DFT results

## BaPd2SnSb (P21/m)
PET-OMat-S (machine-learned potential) results
B_0: 67 GPa

## TlAuS2 (#127)
PBEsol results
isotropic shear modulus μ (Hill approximation): 11.90 GPa
polycrystalline Young's modulus (Hill): 31.71 GPa
single-crystal elastic constant C11: 40.16 GPa
single-crystal elastic constant C12: 17.00 GPa
single-crystal elastic constant C13: 20.78 GPa
single-crystal elastic constant C33: 118.2 GPa

## BaSbAsO6 (#149), (11-20) surface, slab thickness = 5.1 Å
r²SCAN results
electron affinity χ: 4.04 eV

## Ag2K3F7 (#68), Au substitutional on Ag, 1-in-4 replacement
SevenNet-0 (machine-learned potential) results
substitution energy E_sub: 0.61 eV